We ran r2SCAN on cubic Rh2CuGe (Fm-3m) and found that its volume is 13.0 Å³/atom.